DFT results

At the HSE level, the (10$\bar{1}$0) surface plane of hexagonal Co$_{3}$Sc$_{2}$Si [P6$_{3}$/mmc] (8.6-Å-thick slab) (remark: doubtful) shows a work function of 3.38 eV.
At the GGA-PBEsol level, the (110) surface of TiTa4W5 [P4/mmm] (4.5 Å film) shows a work function of 4.69 eV.
At the HSEsol level, the (001) surface of NbSn2 [I4/mmm] (18.5 Å film) shows a work function of 3.93 eV.
At the vdW-DF2 level, the (010) surface plane of monoclinic Ga$_{2}$Ni$_{4}$La$_{3}$ [C2/m] (6.3-Å-thick slab) shows a work function of 3.28 eV.
According to GGA-PBEsol, the (11$\bar{2}$0) surface plane of rhombohedral ScLaP$_{2}$ [R$\bar{3}$m] (11.9-Å-thick slab) has a work function of 3.65 eV.
At the r²SCAN level, the (110) surface plane of cubic ZnIrTaMg [F$\bar{4}$3m] (8.9-Å-thick slab) shows a work function of 4.39 eV.
According to PBEsol+SOC, the (100) surface plane of tetragonal NiDySb$_{2}$ [P4/nmm] (4.3-Å-thick slab) has a work function of 4.06 eV.
At the GGA-PBEsol level, the (001) surface of BaPtGa [P213] (13.6 Å film) shows a work function of 2.99 eV.
At the DFT-LDA level, the (110) surface plane of orthorhombic Al$_{5}$Cu [Pmmm] (4.5-Å-thick slab) shows a work function of 4.44 eV.
At the GGA-PBEsol level, the (110) surface of Mg3TiNi4 [P4/mmm] (8.4 Å film) shows a work function of 3.99 eV.
At the HSE level, the (10$\bar{1}$0) surface plane of hexagonal Al$_{3}$ZnCa$_{3}$Ge$_{2}$ [P$\bar{6}$2m] (12.1-Å-thick slab) shows a work function of 2.80 eV.
According to GGA-PBEsol, the (001) surface plane of orthorhombic CuZrSi [Pnma] (3.6-Å-thick slab) has a work function of 3.54 eV.